First-principles data

Calculations on C7H6ClNO5 in P-1 with r2SCAN+rVV10 yield a per-atom electron population of the occupied C(2p) states of 2.5, an occupied C 2p band center relative to the valence band maximum of -4.80 eV, a per-atom electron population of the occupied H(1s) states of 0.5, an occupied H 1s band center relative to the valence band maximum of -6.26 eV, a per-atom electron population of the occupied O(2p) states of 4.6 and an occupied O 2p band center relative to the valence band maximum of -3.77 eV.
Calculations on C12H10Br4Hg2N4 in P-1 with r2SCAN+rVV10 yield an average Hg Bader charge of 0.79 e, an average C Bader charge of 0.29 e, an average N Bader charge of -1.07 e, an average H Bader charge of 0.12 e and an average Br Bader charge of -0.48 e.
With r2SCAN, we obtain for Ca2Ni3Ga4 in Fmmm a maximum ρλ over the transport axes of 22.6 ×10⁻¹⁶ Ω m².
Calculations on Na3Ag3CuCl8 in C2/m with r2SCAN shifted to the HSE06 gap yield a RI (589 nm, ⊥ bc plane) of 1.84, an index of refraction along b at a wavelength of 589 nm of 1.91 and a n_c(589 nm) of 2.09.
With r2SCAN, we obtain for Hf3FeAl3Si2 in P-62m a net magnetic moment μ of 0.00 Bohr magnetons per atom.
Calculations on TlReF6 in R-3m with r2SCAN yield a basal-plane hole effective mass of 6.9 m_0 and a c-axis hole mass m_h,c of 14 m_0.
With r2SCAN, we obtain for La12Ir6In in Im-3 an E_form of -0.64 eV atom⁻¹.
With r2SCAN, we obtain for LiGa(CO3)2 in R-3 an energy above hull (E_hull) of 0.0 meV per atom, an energy of cohesion of 5.45 eV atom⁻¹ and a crystallographic density D_x of 3.64 g/cm^3.
Calculations on CaLa2InN in P4/mmm with r2SCAN+rVV10 yield a per-atom electron population of the occupied La(5d) states of 1.9, an occupied La 5d band center relative to the Fermi level of -1.74 eV, a per-atom electron population of the occupied La(4f) states of 0.2, an occupied La 4f band center relative to the Fermi level of -1.74 eV, a per-atom electron population of the occupied In(5s) states of 1.3 and an occupied In 5s band center relative to the Fermi level of -4.98 eV.
With r2SCAN+rVV10, we obtain for La5Sn2Te2 in Cmce a La 5d partial density of states at the Fermi level per eV per La atom of 1.07, a La 4f partial density of states at the Fermi level per eV per La atom of 0.087, a Sn 5s partial density of states at the Fermi level per eV per Sn atom of 0.010, a Sn 5p partial density of states at the Fermi level per eV per Sn atom of 0.16, a Te 5s partial density of states at the Fermi level per eV per Te atom of 0.010 and a Te 5p partial density of states at the Fermi level per eV per Te atom of 0.062.
With r2SCAN+U, we obtain for Nd3Ti3O8Se2 in P21/m a closest Ti–O contact distance of 1.79 Å, a closest Nd–O contact distance of 2.33 Å, a closest Ti–Se contact distance of 3.01 Å and a closest Nd–Se contact distance of 3.03 Å.
With r2SCAN shifted to the HSE06 gap, we obtain for Sb2O2(Se2O5)(SeO3)2 in Pc a threshold energy for direct absorption of 1 per micrometer of 4.36 eV, a computed optical absorption onset relative to E_g of 0.66 eV, a threshold energy for direct absorption of 10 per micrometer of 4.61 eV, an optical absorption coefficient for vertical transitions at a wavelength of 589 nm of 0.00 per μm and a photovoltaic efficiency limit of a 0.5 μm film from direct optical transitions of 0.1 %.
Calculations on Sc3Nb in Pmm2 with r2SCAN yield an E_form of 0.12 eV atom⁻¹.
Calculations on BaCu2Ge in Pmmn with r2SCAN yield a per-atom electron population of the occupied Ge(4p) states of 3.9 and an occupied Ge 4p band center relative to the Fermi level of -2.86 eV.
With r2SCAN, we obtain for YMgPtAu in F-43m an unscreened intraband plasma energy of 6.96 eV, an energy of the lowest plasmon mode of 12.11 eV, a plasmonic FOM (−Re ε/Im ε) at 633 nm of 1.9, a solar absorptance of an opaque sample of 25 %, a luminous transmittance of a 10 nm thick film of 52 % and an average interband dielectric loss factor ε″ over the 800–2500 nm band of 24.
With r2SCAN+rVV10, we obtain for LaSnSb2 in P4/nmm a spectral reflectance R(λ) at 450 nm of 60 %, a spectral reflectance R(λ) at 550 nm of 57 %, a spectral reflectance R(λ) at 633 nm of 60 % and a spectral reflectance R(λ) at 650 nm of 60 %.
With r2SCAN+rVV10, we obtain for C9H13NO5 in P-1 a per-atom electron population of the occupied C(2p) states of 2.6, an occupied C 2p band center relative to the valence band maximum of -5.36 eV, a per-atom electron population of the occupied H(1s) states of 0.7, an occupied H 1s band center relative to the valence band maximum of -5.11 eV, a per-atom electron population of the occupied O(2p) states of 4.4 and an occupied O 2p band center relative to the valence band maximum of -3.85 eV.
With r2SCAN, we obtain for AcH2F6 in C2/m an E_form of -2.71 eV atom⁻¹.
With r2SCAN+rVV10 shifted to the HSE06 gap, we obtain for C4H16N2O8S2Zn in C2/m a refractive index extrapolated to infinite wavelength of 1.54, an optical permittivity ε_opt of 2.36, a 589 nm refractive index of 1.55, a long-wavelength birefringence of 0.014, a birefringence Δn at 589 nm of 0.014 and a constringence of 81.
Calculations on 193Ir Mössbauer spectroscopy of ZrIrZn in Cmcm with r2SCAN yield an Ir isomer shift relative to Ir metal of 1.55 mm/s.
Calculations on Mn3Pd12Al in P4/mmm with r2SCAN yield a net magnetic moment μ of 0.92 Bohr magnetons per atom.
With r2SCAN, we obtain for ScPtCuZn in F-43m an elastic stiffness constant C11 of 154 GPa, an elastic stiffness constant C12 of 129 GPa and an elastic stiffness constant C44 of 54.1 GPa.
With r2SCAN, we obtain for Ti4SnC2 in R-3m a saturation magnetization of 0.034 T and a spin polarization ratio at the Fermi level of 30 %.
Calculations on cadmium oxide in I4/mcm with r2SCAN yield a density of states effective mass for electrons of 0.18 m_0, an effective density of states at the conduction band edge at 300 K of 1.9e+18 cm^-3, a m_h* of 1.1 m_0, a density of states effective mass of holes of 2.7 m_0, a hole effective density of states (Nv) at 300 K of 1.1e+20 cm^-3 and a ΔE(VB1–VB2) of 0.20 eV.
With r2SCAN, we obtain for FeRh5Zn2B2 in P4/mbm a Fe 3d partial density of states at the Fermi level per eV per Fe atom of 0.24, a Rh 4d partial density of states at the Fermi level per eV per Rh atom of 0.33, a Zn 3d partial density of states at the Fermi level per eV per Zn atom of 0.006 and a B 2p partial density of states at the Fermi level per eV per B atom of 0.12.
With r2SCAN, we obtain for VPd6Au5 in Immm a V_zz(V) of -1.26 ×10²¹ V/m², an EFG asymmetry (V) of 0.14, a magnitude of e²qQ/h at the V site of 1.58 MHz and a highest NQR transition frequency for V of 0.339 MHz.
With r2SCAN, we obtain for Ru2TaSn in I4/mmm a closest Ru–Sn contact distance of 2.76 Å and a closest Ru–Ta contact distance of 2.76 Å.
Calculations on Ti3VIn2 in P-3m1 with r2SCAN yield an imaginary part of the interband dielectric function at 0.5 eV of 36, an imaginary part of the interband dielectric function at 0.75 eV of 29, an imaginary part of the interband dielectric function at 1 eV of 28, an imaginary part of the interband dielectric function at 1.25 eV of 29, an imaginary part of the interband dielectric function at 1.5 eV of 26 and an imaginary part of the interband dielectric function at 2 eV of 22.
Calculations on LiLa2TcO6 in P21/c with r2SCAN yield a hole effective density of states (Nv) at 300 K of 4e+20 cm^-3, a separation of the two highest valence bands in the VBM spin channel of 0.00 eV and an energy distance to the opposite-spin VBM of 1.74 eV.
Calculations on Hf6SiBi2 in P-62m with r2SCAN yield a spectral reflectance R(λ) at 450 nm of 46 %, a spectral reflectance R(λ) at 550 nm of 60 %, a spectral reflectance R(λ) at 633 nm of 55 % and a spectral reflectance R(λ) at 650 nm of 54 %.
With r2SCAN, we obtain for BaCuGa in P213 an ω_p of 1.72 eV, a root-mean-square Fermi velocity of 3.59 ×10⁵ m/s and a product of electrical resistivity ρ and carrier mean free path λ of 63.3 ×10⁻¹⁶ Ω m².
With HSE06, we obtain for hexagonal potassium hexafluorochromate(IV) a computed E_g (direct) of 3.36 eV.